Calculated properties

With r2SCAN, we obtain for an O atom (bonded to 3 Ga; to 2 Ga without the defect; 3.75 Å from the defect) at interstitial H (charge -1; as a hydroxyl; nearest metals Ga at 2.5 Å, Ga at 2.5 Å, Ga at 2.6 Å, Ga at 2.6 Å and Ga at 2.9 Å) in amorphous In-Ga oxide (In:Ga = 1:5) (remark: not checked against measurements; a learned potential made the glass; metals trap two of the electrons, and in HSE06 such forms are almost never as stable as charge +1; includes a lasting rearrangement of the glass; without the cell's charged background, about 0.2 eV higher per unit of positive charge; with the core hole its sign may differ) an initial-state O 1s core-level binding energy shift relative to the O average in the defect-free film of -0.08 eV and an initial-state O 1s core-level binding energy shift relative to the same atom in the defect-free structure of 0.11 eV.